tetragonal ordered InTe₀.₅Se₀.₅ [No. 123] (under 3 GPa) was studied in rev-vdW-DF2, where its calculated energy gap equals 0.00 eV. Within r²SCAN, a two-dimensional (2D) nanosheet of ordered Hf₀.₅Zr₀.₅NBr (uniaxial strain εyy = +3%, y in-plane and ⊥ shortest lattice vector) (remark: doubtful) is found to have an electron affinity of 4.40 eV. Within PET-OMat-S (machine-learned potential), orthorhombic MnPdPtNi [No. 47] is found to have an incompressibility of 155 GPa. trigonal ZrMoN₂ [No. 164] was studied in GGA-PBEsol, where its incompressibility equals 304 GPa. Within GGA-PBEsol, YSc3AlN5 [R3m] is found to have a volume per atom of 11.2 Å^3/atom. hexagonal ZnSnN₂ [No. 187] was studied in PBEsol+D3(BJ), where its volume per atom equals 14.2 Å^3/atom. W3MoO12 [I4mm] (-2.4% uniaxial strain along [110]) was studied in r²SCAN, where its lattice parameter along the a axis equals 7.466 Å, its c equals 8.014 Å, its theoretical density equals 6.245 g/cm^3, its mean nearest-neighbour (NN) spacing equals 1.814 Å, its shortest bond length from Mo to its first coordination sphere equals 1.718 Å and its distance from Mo to its farthest first-shell neighbor equals 1.887 Å. Within SCAN, HfWN2 [P-3m1] is found to have an electronic density of states near the Fermi level (within about 0.2 eV) of 0.201 states/eV per atom. rhombohedral Ag₂Ge₂O₃ [No. 166] (under 1.5 GPa) was studied in GGA-PBEsol, where its wavenumber of the lowest-lying optical phonon at the Brillouin zone centre (negative if imaginary) equals -121.3 cm⁻¹. tetragonal LaH₂F [No. 123] was studied in GGA-PBEsol, where its hole effective mass (harmonic mean over directions) equals 0.645 m₀. Within DFT-LDA, cubic ordered In₀.₇₅Ga₀.₂₅N [No. 215] is found to have a volume per atom of 14.0 Å^3/atom. Within DFT-LDA, trigonal WVN₂ [No. 156] (applied [11̄00]–[112̄0] shear of +3.6%) is found to have an electronic density of states near the Fermi level (within about 0.2 eV) of 0.805 states/eV per atom, a strain energy Es of 3.916 meV per atom and a shear stress of 2.950 GPa. trigonal HfNbCN [No. 156] was studied in GGA-PBE, where its volume per atom equals 11.9 Å^3/atom. Ge3Si [P3m1] (-1% uniaxial strain along [0001]) was studied in DFT-LDA, where its strain energy Es equals 1.243 meV per atom and its uniaxial tensile stress (negative in compression) equals -1.890 GPa. Within GFN1-xTB (tight binding), rutile TiO2 [P42/mnm] (+1.5% uniaxial strain along [001], other dimensions held) is found to have a strain energy Es of 1.988 meV per atom and a uniaxial tensile stress (negative in compression) of 4.456 GPa. orthorhombic AuPAsI [No. 25] was studied in GGA-PBEsol (remark: doubtful), where its volume per atom equals 23.0 Å^3/atom. rhombohedral Al₈P₃NAs₄ [No. 160] was studied in revPBE, where its volume per atom equals 21.0 Å^3/atom. Within r²SCAN, rhombohedral SnGa₇ [No. 146] is found to have a volume per atom of 19.6 Å^3/atom. Within PET-OMat-S+D3(BJ) (machine-learned potential), rhombohedral ordered GaSe₀.₇₅S₀.₂₅ [No. 160] (+1.6% biaxial strain in (0001), no Poisson relaxation) is found to have a strain energy Es of 4.491 meV per atom and an average in-plane stress (tensile positive) of 1.825 GPa. cubic As [No. 221] was studied in WC, where its electronic density of states near the Fermi level (within about 0.2 eV) equals 0.403 states/eV per atom and its mean magnitude of the group velocity on the Fermi surface equals 16.61 10⁵ m/s. Within GGA-PBE, Mg2SnSiN4 [I-4] is found to have a wavenumber of the lowest-lying optical phonon at the Brillouin zone centre (negative if imaginary) of 224.2 cm⁻¹, a direction-averaged optical dielectric constant of 5.295, a polarization-averaged long-wavelength refractive index of 2.301 and an optical anisotropy Δn (ne − no) of 0.093. Within rev-vdW-DF2, trigonal GeSb₂Te₄ is found to have a volume per atom of 30.0 Å^3/atom. tetragonal GdCo₂Si₂ [No. 139] (+2.4% [001] uniaxial strain) was studied in MACE-MPA-0 (machine-learned potential), where its volume per atom equals 15.1 Å^3/atom. Within GGA-PBEsol, SnGe3Si12 [R3m] (-0.75% biaxial strain in the (0001) plane) is found to have a volume per atom of 21.0 Å^3/atom.